## SiMe3Cl adsorbed on β-Si3N4(0001) with 6.0 OH and 6.0 NH per nm², 0.67 intact molecules per nm²
RPA@PBEsol//r2SCAN+rVV10 results
remark: not checked against measurements; the surface is metastable, as it has a lower form
adsorption energy (negative if bound): -0.32 eV

## atomic F adsorbed on Mo(110) precovered with 23.2 B per nm², 1.12 nm² cell
r2SCAN+rVV10//rev-vdW-DF2 results
remark: the same calculation in rev-vdW-DF2 missed its lab check on clean surfaces
adsorption energy E_ads (negative = bound): -4.93 eV
change in adsorbate binding energy from the clean surface (positive = weakened, negative = strengthened): 0.22 eV

## Al(N(CH3)2)3 adsorbed on Al/Rh-terminated RhAl(110) precovered with 12.4 F per nm², supercell area of 1.77 nm²
rev-vdW-DF2 results
remark: this method missed its lab check on clean surfaces; the surface itself rearranges; the layer rearranges into a higher form than its reference, and a lower one may exist; an adsorbed state may be short-lived; the layer has a lower arrangement that the search missed; may include a further rebuilding of the surface
adsorption energy E_ads (negative = bound): -2.59 eV

## H2O adsorbed on GaN(0001), with OH on three in four of the top Ga atoms and H2O on the rest, 0.95 intact molecules per nm²
RPA+rSE@PBEsol//r2SCAN+rVV10 results
remark: not checked against measurements; the slab has an unscreened polarization field; the surface is metastable, as it has a lower form; a bond of the surface opens
adsorption energy (negative if bound): -0.71 eV

## cyclo[C(CH2CH3)(SiI3)CHCHCHCH] on Ni-terminated δ-Ni2Si(100) (axes b < a < c)
rev-vdW-DF2 results
remark: this method missed its lab check
adsorption energy E_ads (negative = bound): -2.07 eV
formation energy relative to CH4(g), SiH4(g), HI(g) and H2(g): 2.94 eV

## adsorbed CF2 on a-Si2N2O with coverages of 1.7 nm⁻² NH2, 3.4 nm⁻² OH and 3.4 nm⁻² NH, 0.85 intact molecules per nm²
ωB97M-V//r2SCAN+rVV10 results
remark: not checked against measurements; one small patch, and a learned potential made the glass; the surface is metastable, as it has a lower form; at best metastable, as a reacted form is lower in r2SCAN+rVV10
adsorption energy (negative if bound): -0.60 eV

## chd adsorbed on Si-terminated C49-TiSi2(021) (axes a < c < b), chd: 1,3-cyclohexadiene
optB88-vdW//rev-vdW-DF2 results
remark: the same calculation in rev-vdW-DF2 missed its lab check
adsorption energy E_ads (negative = bound): -1.32 eV
formation energy ΔEf with respect to gaseous CH4 and H2: 5.18 eV

## C2H6 adsorbed on the clean β-Ga2O3(010) surface, 0.73 intact molecules per nm²
HSE06-D3//r2SCAN+rVV10 results
remark: the surface is metastable, as it has a lower form
adsorption energy (negative if bound): -0.57 eV

## benzene adsorbed on bare anatase TiO2(101), 0.86 intact molecules per nm²
RPBE-D3//r2SCAN+rVV10 results
adsorption energy (negative if bound): -0.61 eV

## MoCl5 adsorbed on amorphous SiO2 with 4.1 F per nm², 0.69 intact molecules per nm²
RPBE-D3//r2SCAN+rVV10 results
remark: not checked against measurements; one small patch, and a learned potential made the glass; the surface is metastable, as it has a lower form
adsorption energy (negative if bound): -0.57 eV

## atomic O on free-standing single-layer WSe2, at an adsorbate coverage of 0.66 per square nanometre
rev-vdW-DF2//r2SCAN+rVV10 results
remark: not checked against measurements
adsorption energy (negative if bound): -3.51 eV
adsorption energy using one-half the total energy of free O2 as the zero: -0.42 eV

## adsorbed Al(C2H5)2Cl on Al-terminated Al3Ta(110)
r2SCAN+rVV10//rev-vdW-DF2 results
remark: the same calculation in rev-vdW-DF2 missed its lab check; some starts fell apart, so it may be short-lived
adsorption energy E_ads (negative = bound): -1.86 eV
energy of formation from Al(s), CH4(g), HCl(g) and H2(g): 0.15 eV

## BMe3 adsorbed on hydroxylated α-Al2O3(0001), with 15.3 bridging OH per nm², 0.73 intact molecules per nm²
RPBE-D3//r2SCAN+rVV10 results
remark: not checked against measurements
adsorption energy (negative if bound): -0.51 eV

## Ru(PF3)5 adsorbed on Ru(0001) with an I precoverage of 2.5 nm⁻², supercell area of 1.59 nm²
optB88-vdW//rev-vdW-DF2 results
remark: the same calculation in rev-vdW-DF2 missed its lab check on clean surfaces; the layer has a lower arrangement that the search missed; the search may have missed a lower arrangement of the layer
adsorption energy E_ads (negative = bound): -0.97 eV
change in adsorbate binding energy from the clean surface (positive = weakened, negative = strengthened): -0.23 eV

## SiH2(NHtBu)2 adsorbed on fluorinated monoclinic ZrO2(-111), with 18.0 F per nm², 0.75 intact molecules per nm²
HSE06-D3//r2SCAN+rVV10 results
remark: not checked against measurements; the surface is metastable, as it has a lower form; a bond of the surface opens
adsorption energy (negative if bound): -1.32 eV

## HfCl4/a-HfO2 with 6.7 surface OH groups per nm², 0.84 intact molecules per nm²
RPA+rSE@PBEsol//r2SCAN+rVV10 results
remark: not checked against measurements; one small patch, and a learned potential made the glass
adsorption energy (negative if bound): -2.87 eV

## HF on a fluorinated bixbyite In2O3(111) slab with 3.4 F in bridging sites per nm², 0.56 intact molecules per nm²
RPA+rSE@PBEsol//r2SCAN+rVV10 results
remark: not checked against measurements; partly dissociated, with a bond stretched by over 18%; at best metastable, as a reacted form is lower in r2SCAN+rVV10; a bond of the surface opens
adsorption energy (negative if bound): -0.97 eV

## octafluorocyclobutane adsorbed on bare Si(100), with buckled dimers (p(2×2)), 0.85 intact molecules per nm²
HSE06-D3//r2SCAN+rVV10 results
remark: the same calculation in r2SCAN+rVV10 missed its lab check; at best metastable, as a reacted form is lower in r2SCAN+rVV10
adsorption energy (negative if bound): -0.34 eV

## MoCl5 adsorbed on Si-terminated tetragonal MoSi2(112) precovered with 19.4 Mo per nm², 1.24 nm² cell
optB88-vdW//rev-vdW-DF2 results
remark: the same calculation in rev-vdW-DF2 missed its lab check on clean surfaces; the surface itself rearranges; the layer rearranges into a lower form than its reference; an adsorbed state may be short-lived; it may split as it lands
adsorption energy E_ads (negative = bound): -8.31 eV

## SiBrCl3 adsorbed on Si-terminated HfSi(210) (axes b < c < a)
rev-vdW-DF2 results
remark: this method missed its lab check
adsorption energy E_ads (negative = bound): -0.75 eV
formation energy relative to HCl(g), SiH4(g), HBr(g) and H2(g): -3.86 eV

## InMe3 adsorbed on fluorinated bixbyite Y2O3(111), with 3.1 bridging F per nm², 0.52 intact molecules per nm²
r2SCAN+rVV10 results
remark: not checked against measurements
adsorption energy (negative if bound): -1.78 eV

## SiH3(NiPr2) adsorbed on amorphous InGaZnO4 with 6.9 OH per nm², coverage 0.86 per nm², intact
r2SCAN+rVV10 results
remark: not checked against measurements; one small patch, and a learned potential made the glass; the surface is metastable, as it has a lower form
adsorption energy (negative if bound): -0.96 eV

## HF adsorbate on Ir(111)
r2SCAN+rVV10//rev-vdW-DF2 results
remark: the same calculation in rev-vdW-DF2 missed its lab check
adsorption energy E_ads (negative = bound): -0.22 eV

## HfCl4 adsorbed on a diamond (111) slab with each outermost C capped by one H, 1.14 intact molecules per nm²
rev-vdW-DF2//r2SCAN+rVV10 results
remark: not checked against measurements
adsorption energy (negative if bound): -0.34 eV

## SiH2Cl2 adsorbed on single-layer MoS2 without a substrate, 0.72 intact molecules per nm²
HSE06-D3//r2SCAN+rVV10 results
remark: not checked against measurements
adsorption energy (negative if bound): -0.52 eV

## Al(CH3CH(CH2)CH3)2(N(CH3)2) adsorbed on Al-terminated γ-TiAl(110)
rev-vdW-DF2 results
remark: this method missed its lab check
adsorption energy E_ads (negative = bound): -1.87 eV
energy of formation from Al(s), CH4(g), NH3(g) and H2(g): 4.86 eV

## Ta(NMe2)5 adsorbed on bare Cu(111), coverage 0.67 per nm², intact
vdW-DF2 results
remark: the same calculation in r2SCAN+rVV10 missed its lab check
adsorption energy (negative if bound): -0.79 eV

## Si2Cl6 adsorbed on W(110)-(2×1)-O with 0.5 ML O in threefold hollows, 0.88 intact molecules per nm²
r2SCAN+rVV10 results
remark: not checked against measurements; at best metastable, as a reacted form is lower in r2SCAN+rVV10
adsorption energy (negative if bound): -0.76 eV

## dicobalt hexacarbonyl tert-butylacetylene adsorbed on bare AlN(10-10), 0.59 intact molecules per nm²
rev-vdW-DF2//r2SCAN+rVV10 results
remark: not checked against measurements; at best metastable, as a reacted form is lower in r2SCAN+rVV10
adsorption energy (negative if bound): -5.06 eV

## Al(CH3CH(CH2)CH3)3 adsorbed on Al-terminated θ-CuAl2(001) precovered with 1.6 acac per nm², 1.83 nm² cell, acac: acetylacetonate
r2SCAN+rVV10//rev-vdW-DF2 results
remark: the same calculation in rev-vdW-DF2 missed its lab check on clean surfaces
adsorption energy E_ads (negative = bound): -1.22 eV

## CO* on AlCl-precovered Rh(111), 9.9 AlCl nm⁻², supercell area of 1.01 nm²
rev-vdW-DF2 results
remark: this method missed its lab check on clean surfaces; the layer rearranges into a higher form than its reference, and a lower one may exist; an adsorbed state may be short-lived
adsorption energy E_ads (negative = bound): -0.47 eV
change in adsorbate binding energy from the clean surface (positive = weakened, negative = strengthened): 1.63 eV

## Rh(acac)3 adsorbed on Si-terminated MnP-type RhSi(011) (axes b < a < c), acac: acetylacetonate
optB88-vdW//rev-vdW-DF2 results
remark: the same calculation in rev-vdW-DF2 missed its lab check
adsorption energy E_ads (negative = bound): -1.85 eV
energy of formation from Rh(s), CH4(g), H2O(g) and H2(g): 14.28 eV